Computed values

| crystal | space group | system | theory | result |
|---|---|---|---|---|
| MgAl2GeN4 | Pmn21 | temperature: 300, mass of: Ge, mass: 27.0 | Boltzmann equation in r2SCAN, with Ge's mass set to 27 | average lattice thermal conductivity at 300 K (BTE, r2SCAN) with the atomic mass of one element changed 118.02 W m-1 K-1; largest eigenvalue of κ_lat (r2SCAN, phonon BTE, T = 300 K, one element's mass altered) 124.13 W m-1 K-1; lowest directional κ_L at 300 K (r2SCAN, phonon BTE, mass of one element altered) 114.92 W m-1 K-1; ratio of κ_ph along the most conductive direction to that along the least conductive at 300 K with one element assigned a different mass (Boltzmann transport, r²SCAN meta-GGA) 1.08; r2SCAN BTE isotope-pure κ_ph at T = 300 K, averaged over directions, with one element assigned a different mass 125.17 W m-1 K-1; average phonon linewidth-to-frequency ratio at 300 K from the r2SCAN Boltzmann transport equation with the mass of one element modified 0.27 % |
| AuGdTe2 | P-421m, No. 113 | temperature: 300 | Boltzmann equation in PET-OMat, on a structure that the potential relaxed and DFT didn't | mean relative phonon linewidth at 300 K (BTE, machine-learning potential) 19.41 % |
| double perovskite MnNiLu2O6 | - | - | Boltzmann equation in the hybrid HSE06 | relative weight of the Wigner coherence term in κ_lat at 300 K (BTE with the HSE06 hybrid functional) 6.15 %; average phonon linewidth-to-frequency ratio at 300 K from the Boltzmann transport equation with HSE06 1.85 % |
| PbTi2C MAX phase | - | (0001) surface | r²SCAN | γ_surf 1.36 J m⁻² |
| β-CrAsO4 | - | - | r²SCAN | magnetic moment per atom 0.00 μB/atom |
| RaZrO3 | Pm-3m | - | DD-r2SCANH with spin-orbit coupling | smallest vertical gap relative to the band gap E_g, both from DD-r2SCANH 0.02 eV |
| NaCsS | P4/nmm, No. 129 | - | r2SCAN+rVV10 | modulus of rigidity 12 GPa; modulus of elasticity 32 GPa |
| Al3Ba3Si2 | Cmcm, No. 63 | - | r²SCAN | width of the photon-energy interval showing hyperbolic behaviour 0.22 eV; C* 1; CIE 1976 lightness (L*) 71; a* value 1; CIELAB b* 1; lowest of the three principal plasma energies 1.19 eV |